Computed values

dielectric-dependent PBE0 gives the 4H-SiC–amorphous HfxSn1−xO2 (x = 0.8) interface (remark: a learned potential made the glass) a calculated band gap of the dielectric of 5.253 eV.

dielectric-dependent PBE0 gives the Si3Ge–amorphous Ta0.9Hf0.1O2.45 interface (remark: a learned potential made the glass; this method failed its lab check) a calculated band gap of the dielectric of 5.625 eV.

dielectric-dependent PBE0 gives amorphous AlInO3 on GaN (remark: a learned potential made the glass) a calculated band gap of the dielectric of 4.252 eV.

dielectric-dependent PBE0 gives the gallium nitride–amorphous Sc0.8Zr0.2O1.37N0.15 interface (remark: a learned potential made the glass) a calculated band gap of the dielectric of 4.900 eV.

dielectric-dependent PBE0 gives the 4H-SiC–amorphous SixHf1−xO2 (x = 0.8) interface (remark: a learned potential made the glass) a calculated band gap of the dielectric of 8.956 eV.

dielectric-dependent PBE0 gives the 1L molybdenum disulfide–amorphous Al2Zn2O5 interface (remark: a learned potential made the glass; this method failed its lab check) a calculated band gap of the dielectric of 5.299 eV.

dielectric-dependent PBE0 predicts that the 4H-SiC–amorphous ZrxSn1−xO2 (x = 0.9) interface (remark: a learned potential made the glass) has a calculated band gap of the dielectric of 5.152 eV.

dielectric-dependent PBE0 predicts that the Si3Ge–amorphous Zn0.6Al0.4O1.2 interface (remark: a learned potential made the glass; this method failed its lab check) has a calculated band gap of the dielectric of 4.737 eV.

dielectric-dependent PBE0 predicts that the germanium–amorphous Al0.6La0.4O1.5 interface (remark: a learned potential made the glass; this method failed its lab check) has a calculated band gap of the dielectric of 6.326 eV.

dielectric-dependent PBE0 gives the 4H-SiC–amorphous P0.8B0.2O1.67N0.42 interface (remark: a learned potential made the glass) a calculated band gap of the dielectric of 8.471 eV.

dielectric-dependent PBE0 gives the SiGe–amorphous Mg0.7Hf0.3O1.3 interface (remark: a learned potential made the glass; this method failed its lab check) a calculated band gap of the dielectric of 5.998 eV.

dielectric-dependent PBE0 predicts that amorphous Zr0.7Hf0.3O1.22N0.52 on 4H-SiC (remark: a learned potential made the glass) has a calculated band gap of the dielectric of 3.828 eV.

dielectric-dependent PBE0 predicts that the Si3Ge–amorphous hafnium silicate interface (remark: a learned potential made the glass; this method failed its lab check) has a calculated band gap of the dielectric of 7.560 eV.

dielectric-dependent PBE0 gives amorphous Zr0.6Si0.4O2 on monolayer WSe2 (remark: a learned potential made the glass; this method failed its lab check) a calculated band gap of the dielectric of 6.727 eV.

dielectric-dependent PBE0 gives amorphous Hf0.9Mg0.1O1.63N0.18 on 4H-SiC (remark: a learned potential made the glass) a calculated band gap of the dielectric of 5.454 eV.

dielectric-dependent PBE0 predicts that the gallium antimonide–amorphous La0.6Be0.4O1.3 interface (remark: a learned potential made the glass; this method failed its lab check) has a calculated band gap of the dielectric of 5.745 eV.